Calculated properties

DFT (LDA) run on trigonal ordered Ga2.5Al0.5N2P (space group P3, trigonal), neutral N-site vacancy (VN) (next to 1 Al and 3 Ga), 36-atom cell, from the pure elements (remark: doubtful: it includes the strain energy of another functional's geometry) finished: formation energy = 3.47 eV
PET-OMat-S (machine-learned potential) run on cubic HfMn4In (space group F-43m, cubic), neutral In-site vacancy (VIn), 24-atom cell, from the pure elements finished: formation energy = 2.84 eV
r²SCAN+rVV10 run on rhombohedral Sc4Pt2PdAg (space group R-3m, rhombohedral), neutral Pt on the Pd site (PtPd), 32-atom cell, from the pure elements finished: formation energy = -0.72 eV
DFT-r2SCAN run on hexagonal Mo3Ru2Ni (space group P-6m2, hexagonal), neutral Ni-site vacancy (VNi), 54-atom cell, from the pure elements finished: formation energy = 1.88 eV
vdW-DF-C09 run on Pd7In3 (space group C2/m), neutral Pd-on-In antisite (next to 12 Pd), 30-atom cell, Pd-rich (remark: doubtful: it includes the strain energy of another functional's geometry) finished: formation energy = 0.20 eV
r²SCAN+rVV10 run on tetragonal YInAl2N4 (space group I-4, tetragonal), neutral interstitial H (H_{i}), 40-atom cell, from the pure elements finished: formation energy = 1.49 eV
DFT-PBEsol run on rhombohedral Ti2Ru4PtAl3 (space group R3m, rhombohedral), neutral Al on the Ti site (AlTi) (next to 6 Al, 1 Pt and 7 Ru), 30-atom cell, from the pure elements finished: formation energy = 0.36 eV
DFT-r2SCAN run on cubic CaAuAgIn (space group F-43m, cubic), neutral Ag on the In site (AgIn), 32-atom cell, from the pure elements (remark: doubtful) finished: formation energy = 0.53 eV